Simulation summary

Calculations on the Σ37 (610)[001] symmetric tilt grain boundary in fcc Ir with PBEsol (remark: the same calculation in r2SCAN missed its lab check) yield a grain boundary energy of 2.046 J/m². With RPBE, we obtain for the Σ73 (661)[1-10] symmetric tilt grain boundary in fcc Cu (remark: the same calculation in r2SCAN missed its lab check) a grain boundary energy of 0.559 J/m².